a-HfO2 with an OH site density of 6.7 sites/nm², reaction O-H* + HfCl4 → O-HfCl3* + HCl at a full inhibitor layer of butyltrihydroxysilane (bound by Si(nBu)(OH)3 + OH* → SiC4H11O3* + H2O; 4.2 per nm²), 1.19 nm² of surface per supercell / r2SCAN+rVV10 (remark: not checked against measurements; one patch of a glass that a learned potential made; other bonds change too; the reference layer relaxed to a lower form) / reaction energy from the separated reactants to the separated products 0.17 eV
bare TiN(100), reaction W(CO)6 → W(CO)5* + CO* at a full inhibitor layer of aniline (bound by aniline → C6H6N* + ½ H2; 4.5 per nm²), 1.78 nm² cell / optB88-vdW//r2SCAN+rVV10 (remark: not checked against measurements) / ΔE_rxn (separated reactants → adsorbed products) 0.80 eV
a-SiO2 with an OH site density of 4.1 sites/nm², reaction O-H* + HfCl4 → O-HfCl3* + HCl at a full inhibitor layer of phenylphosphonic acid (bound by PhPO3H2 + OH* → PC6H6O3* + H2O; 3.4 per nm²), 1.45 nm² of surface per supercell / HSE06-D3(BJ)//r2SCAN+rVV10 (remark: not checked against measurements; a surface atom is drawn up, over an unknown barrier; one patch of a glass that a learned potential made; the slab has a lower form) / reaction energy from the separated reactants to the separated products -0.62 eV